DFT results

At the HSE06@PBE level, an atomically thin sheet of ordered SnS1.75Se0.25 [Cm, monoclinic] (1 ML) shows a calculated band gap of 1.90 eV.
According to revTPSS, the (001) surface of ZnSn2O5 [Cmcm, orthorhombic] (5.1 Å thick layer) (remark: doubtful: it includes the strain energy of another functional's geometry) has a surface energy of 1.86 J/m².
According to DFT (PBEsol), the (11-20) surface of ferroelectric LiTaO3 [R3c] (7.7 Å film) has a mean distance to the nearest neighbour of 1.903 Å, a distance between the film's outermost nuclei of 7.618 Å and a shortest distance between two atoms of 1.793 Å.
At the HSE06@PBE level, the Se_{S} defect in NaLi2PS4 [I-4, tetragonal] (sublattice concentration 1/16) shows a calculated widest gap near the Fermi level of 3.314 eV and a calculated gap between filled and empty levels of 3.314 eV.
According to hybrid DFT (HSE06), the (110) surface of VNbO4 [I41md, tetragonal] (4.7 Å thick layer) has a net magnetic moment of 0.33 μB per atom.
At the SevenNet-0 (machine-learned potential) level, the V_{Sn}⁰ defect in ordered Sn0.125Si0.875 [P3m1, trigonal] (silicon-rich, 32 atoms/cell) shows a formation energy of 1.92 eV.
At the DFT (PBEsol) level, CdHg2Te3 [P3m1] shows a formation energy of -0.22 eV per atom.
At the DFT (r2SCAN) level, the V_{Sn}⁰ defect (next to 2 Ge, 1 Si and 1 Sn) in SnGeSi [Pm, monoclinic] (relative to the pure elements, supercell of 24 atoms) (remark: doubtful: it includes the strain energy of another functional's geometry) shows a formation energy of 2.97 eV.
According to DFT (PBE), the (100) surface of ZrCuInBi [P4/nmm, tetragonal] (6.3 Å thick layer) has a surface energy of 0.84 J/m².
According to DFT (PBEsol), the (0001) surface of Ni3Sn [P63/mmc] (6.3 Å film) has a surface energy of 1.68 J/m².
According to HSE03, the Bi_{Sn} defect in a sheet of SnSe2 (14.3% Bi substitution) has an electron affinity of 6.13 eV.
At the DFT (PBEsol) level, the Zn_{Ga} defect in GaAlPAs [Pmm2, orthorhombic] (sublattice concentration 1/8) shows a substitution energy of 0.86 eV.